Compound, Space group, Method, Density of states within about 0.4 eV of the Fermi level [states/eV per atom]
Au₄Pd₂Ti, C2/m, MS-PBEl, 0.484